| crystal | symmetry | system | functional | remark | result |
|---|---|---|---|---|---|
| Fe5Pt4Ni4 | P-1 | Co_Fe (next to 4 Fe, 3 Ni and 5 Pt), 1 out of 10 | r²SCAN | - | ΔE_sub 0.23 eV |
| ordered W1.5Mo0.5C | P2/m | neutral H_i, vs. pure elements, 36 atoms/cell | GGA-PBEsol | - | ΔE_f 0.26 eV |
| Bi3SbO7 | P-1 | Cd_Bi (6-fold site), 1 out of 12 | HSE | - | length of lattice vector a 6.631 Å; unit-cell edge length b 6.983 Å; lattice parameter c 7.569 Å; average distance from the impurity site to the 6 nearest atoms 2.408 Å; change in average atomic volume -1.794 % |
| Sr3Sn5 | Cmcm | - | r2SCAN+SOC | - | density of states N(E) averaged over approximately E_F ± 0.4 eV 0.384 states/eV per atom |
| ordered Hf0.75Ti0.25Te2 | - | Bi_Te (next to 3 Hf) in a sheet, 1 out of 24 | DFT-LDA | - | work function 5.20 eV |
| TiNbWAl9 | Cm | neutral Vac_Al (next to 8 Al, 3 Ti and 1 W), 36-atom host supercell | GGA-PBEsol | - | density of states N(E) averaged over approximately E_F ± 0.4 eV 0.326 states/eV per atom |
| IrSn2 | Fm-3m | Co substituting for Ir, 1 in 8 | MACE-MPA-0 (machine-learned potential) | - | ΔE_sub 0.70 eV |
| Mg2NbPd3 | P4/mmm | (110) facet, 4.1-Å-thick slab | SG4 | doubtful: it includes the strain energy of another functional's geometry | surface energy γ 1.74 J/m² |
| CdZn2SSe2 | I-4m2 | - | GGA-PBEsol | - | volume per atom 23.0 Å3/atom |
| Co3Zn | P4/mmm | (110) facet, 3.6-Å-thick slab | SOGGA | - | density of states N(E) averaged over approximately E_F ± 0.2 eV 1.293 states/eV per atom; largest atomic spin magnetic moment 1.717 Bohr magnetons |
| Ni3In | P63/mmc | (0001) surface, 10.4 Å film | GGA-PBEsol | - | total magnetic moment per atom 0.18 Bohr magnetons per atom |
| Pt2NiCu9 | P-3m1 | (0001) surface, 12.5 Å film | EAM (force field) | - | surface energy γ 2.14 J/m² |